DFT results

low-density non-crystalline InGaZnO₄ (mass density 4.75 g/cm³), Zn atom (bonded to 4 O; 3.77 Å from the defect) at interstitial H (charge -1; as a hydroxyl; nearest metals Ga at 2.3 Å, Zn at 2.5 Å, Ga at 2.7 Å, Ga at 2.8 Å and Zn at 3.0 Å) by LAK on r2SCAN geometries (remark: such values missed their lab check; a learned potential made the glass; it may ionize in a larger cell; metals trap two of the electrons, and in HSE06 such forms are almost never as stable as charge +1; includes a lasting rearrangement of the glass) => ⁶⁷Zn NMR quadrupolar coupling parameter C_Q 38.7 MHz